pristine Ru(0001), C atom (in CHO2; bonded to 2 O, and to Ru of the surface) of reacted HCOOH (split into CHO2 (on Ru) and H (on Ru)), coverage 0.99 per nm² / PBEsol ΔSCF on r²SCAN+rVV10 geometries (remark: other products may be lower) / core-level C 1s binding energy (from the Fermi level, calibrated to one measured line) 286.74 eV